Simulation summary

crystal & symmetry & system & functional & remark & electron affinity [eV] \\
\hline
Re2STe3 & P-1 & sheet, 2 layers & r2SCAN+D3(BJ) & - & 4.1 \\
orthorhombic CdHg₂Zn₂Se₅(010) surface & Imm2 & 8.3 Å film & HSE06 & - & 4.3 \\
orthorhombic InGaAl₃P₅(100) surface & Imm2 & 3.9 Å film & optPBE-vdW & - & 3.9 \\
Rb2LiAs & Cmcm & (010) surface, 16.4 Å film & rMS-RPBEl & - & 1.9 \\
CsRbO & R3m & (11-20) surface, 6.2 Å film & LDA & - & 2.1 \\
HfSnPtSe₆ & - & neutral Se on the Pt site in a sheet, 36-atom cell & r2SCAN+D3(BJ)-ATM & - & 5.0 \\
tetragonal Ba₂Ca₂SbBiS(100) surface & I4mm & 13.0 Å film & mBEEF & - & 2.8 \\
V2SiN2S2 & P-6m2 & (11-20) surface, 6.0 Å film & HSE06 & doubtful & 5.4 \\
Ge2Si & I41/amd & (101) surface, 3.9 Å film, hydrogen-capped & HSE06@PBE & - & 2.6 \\
KHgSe & - & (001) film, about 7 Å thick (on the ordered crystal's own axes), with Cs for the outermost K & optB88-vdW & - & 1.1 \\
rhombohedral ordered Zr₀.₇₅Ti₀.₂₅Se₂ & R3̄m & sheet, 2 layers & r²SCAN & - & 5.4 \\
AsP₃ & - & Te incorporated on the As sublattice in a sheet, 1 in 12 & HSE06 & doubtful & 4.2 \\
trigonal Ga₃AlP₂Sb₂(112̄0) surface & P3m1 & 10.2 Å film & r²SCAN & - & 3.9 \\
monoclinic LaY₂ScO₆(010) surface & Cm & 5.6 Å film & HSE06 & - & 1.2 \\
Rb₂K₂BeAs₂ & - & (11-20) film, about 8 Å thick (on the ordered crystal's own axes), with Fe for the outermost Be & r²SCAN & - & 2.1 \\
monoclinic Sr₅Sn₂(001) surface & C2/c & 8.4 Å film & vdW-DF-C09 & - & 2.0 \\
beta-SrHN(110) surface & - & 10.4 Å film & vdW-DF-cx & - & 1.9 \\
monoclinic Hf₃TiS₃Se₅ & Pm & sheet, 1 layer & HISS & - & 5.1 \\
hexagonal Ba₂Ag₂AsSb(112̄0) surface & P6̄m2 & 9.4 Å film & PBEsol & - & 3.0 \\
WMo₄S₄Se₆ & - & Sb incorporated on the Se sublattice (site 1 of 6) in a sheet, 1 in 12 & r²SCAN & doubtful & 5.6 \\
orthorhombic Tl₂O₂ClBr & Pmm2 & sheet, 1 layer & MS1 & doubtful & 6.3 \\
tetragonal Al₂AsBi(110) surface & I4̄2d & 6.4 Å film & HSE06 & - & 4.7 \\
trigonal AlSiO₃(101̄0) surface & P3̄1m & 8.2 Å film & HSE06 & - & 1.6 \\
Ca₂VO₄ & - & (010) film, about 14 Å thick (on the ordered crystal's own axes), with Sr for the outermost Ca & PBEsol & - & 1.2 \\